Compound & Space group & System & Functional & Bulk modulus B$_0$ [GPa] \\
\hline
Mo$_2$FeCoIr$_4$ & Pmmm & superlattice with a 1 + 1 repeat & GGA-PBEsol & 342 \\